amorphous indium-gallium oxide (3:1 In:Ga), Ga atom (bonded to 4 O; 3.68 Å from the defect) at an O vacancy holding two H (charge 0; as two H on metals; the missing O was bonded to 3 In and 1 Ga; nearest metals In at 2.1 Å, Ga at 2.2 Å, In at 2.3 Å, In at 2.4 Å and In at 3.3 Å) by r2SCAN (remark: such values missed their lab check; a learned potential made the glass) → quadrupole coupling C_Q of ⁷¹Ga -15.3 MHz, field-gradient asymmetry η 0.57
amorphous In-Ga-Zn oxide (In:Ga:Zn = 2:3:1), Ga atom (bonded to 5 O; 3.95 Å from the defect) at an O vacancy (charge 0; the missing O was bonded to 1 In, 1 Ga and 1 Zn; nearest metals In at 1.8 Å, Ga at 2.0 Å, Zn at 2.2 Å, In at 3.3 Å and In at 3.5 Å) by LAK on r2SCAN geometries (remark: such values missed their lab check; a learned potential made the glass; includes a lasting rearrangement of the glass; the sign means little, as η is near 1) → quadrupole coupling C_Q of ⁷¹Ga -13.8 MHz
amorphous oxide with a metal composition of In:Ga:Zn = 1:2:1, Ga atom (bonded to 4 O; 3.50 Å from the defect) at interstitial H (charge -1; as H on metal; nearest metals Ga at 1.6 Å, Ga at 2.7 Å, Zn at 2.7 Å, Zn at 3.0 Å and Zn at 3.3 Å) by r2SCAN (remark: such values missed their lab check; a learned potential made the glass; usually not the lowest form at this charge) → quadrupole coupling C_Q of ⁷¹Ga -21.4 MHz, field-gradient asymmetry η 0.83
amorphous gallium-zinc oxide (2:1 Ga:Zn), Ga atom (bonded to 4 O; 3.57 Å from the defect) at interstitial H (charge -1; as H on metal; nearest metals Ga at 1.6 Å, Ga at 2.0 Å, Ga at 2.5 Å, Ga at 3.1 Å and Zn at 3.4 Å) by HSE06 on r2SCAN geometries (remark: such values missed their lab check; a learned potential made the glass; usually not the lowest form at this charge) → quadrupole coupling C_Q of ⁷¹Ga 23.6 MHz
amorphous gallium-zinc oxide (1:1 Ga:Zn), Ga atom (bonded to 4 O; 3.63 Å from the defect) at an O vacancy holding two H (charge 0; as two H on metals; the missing O was bonded to 2 Ga and 1 Zn; nearest metals Ga at 1.7 Å, Ga at 2.9 Å, Ga at 3.1 Å, Zn at 3.6 Å and Ga at 3.7 Å) by HSE06 on r2SCAN geometries (remark: such values missed their lab check; a learned potential made the glass; includes a lasting rearrangement of the glass) → quadrupole coupling C_Q of ⁷¹Ga 9.1 MHz
amorphous indium-gallium oxide (1:5 In:Ga), Ga atom (bonded to 5 O at 1.84 to 2.18 Å), pristine, quenched model 8 by r2SCAN with semicore states (remark: such values missed their lab check; a learned potential made the glass; the sign means little, as η is near 1) → quadrupole coupling C_Q of ⁷¹Ga -18.4 MHz
InGaZnO₄ quenched into the amorphous state at 3 K ps⁻¹, Ga atom (with a share of the trapped electrons; neighbours O at 1.83 and 1.90 Å; H at 1.65 Å; nearest metal In at 2.86 Å; 1.37 Å from the defect) at an O vacancy with one H 2.3 Å away (charge -1; as H on metal; the missing O was bonded to 2 In and 1 Ga; the metals nearest to the vacant site are Ga at 1.4 Å, In at 1.8 Å, In at 2.2 Å, Ga at 3.3 Å and Zn at 3.5 Å) by HSE06 on r2SCAN geometries (remark: such values missed their lab check; a learned potential made the glass; metals trap two of the electrons, and in HSE06 such forms are almost never as stable as charge +1) → quadrupole coupling C_Q of ⁷¹Ga 11.9 MHz, field-gradient asymmetry η 0.42
amorphous In-Ga oxide (In:Ga = 1:2), Ga atom (bonded to 4 O; 3.59 Å from the defect) at interstitial H (charge -1; as a hydroxyl; nearest metals Ga at 2.4 Å, In at 2.8 Å, Ga at 2.9 Å, Ga at 3.1 Å and Ga at 3.4 Å) by LAK on r2SCAN geometries (remark: such values missed their lab check; a learned potential made the glass; metals trap two of the electrons, and in HSE06 such forms are almost never as stable as charge +1) → quadrupole coupling C_Q of ⁷¹Ga 26.6 MHz
amorphous gallium-zinc oxide (5:1 Ga:Zn), Ga atom (bonded to 4 O; 3.51 Å from the defect) at an O vacancy (charge 0; the missing O was bonded to 3 Ga; nearest metals Ga at 1.4 Å, Ga at 1.6 Å, Ga at 2.0 Å, Ga at 2.8 Å and Zn at 3.1 Å) by r2SCAN (remark: such values missed their lab check; a learned potential made the glass) → quadrupole coupling C_Q of ⁷¹Ga 17.3 MHz, field-gradient asymmetry η 0.46
amorphous In-Ga oxide (In:Ga = 2:1), Ga atom (bonded to 5 O; 3.86 Å from the defect) at an O vacancy holding one H (charge +1; as H on metal; the missing O was bonded to 4 In; nearest metals In at 2.2 Å, In at 2.2 Å, In at 2.4 Å, In at 2.6 Å and In at 3.6 Å) by HSE06 on r2SCAN geometries (remark: such values missed their lab check; a learned potential made the glass) → quadrupole coupling C_Q of ⁷¹Ga -23.8 MHz
amorphous In-Ga-Zn oxide (In:Ga:Zn = 3:2:1), Ga atom (bonded to 4 O at 1.83 to 1.92 Å), defect-free, quenched sample 8 by LAK on r2SCAN geometries (remark: such values missed their lab check; a learned potential made the glass) → quadrupole coupling C_Q of ⁷¹Ga 19.1 MHz
amorphous Ga₂O₃, Ga atom (bonded to 4 O; 3.27 Å from the defect) at an O vacancy (charge +2; the missing O was bonded to 3 Ga; nearest metals Ga at 1.6 Å, Ga at 2.5 Å, Ga at 2.7 Å, Ga at 3.2 Å and Ga at 3.3 Å) by LAK on r2SCAN geometries (remark: such values missed their lab check; a learned potential made the glass) → quadrupole coupling C_Q of ⁷¹Ga -14.2 MHz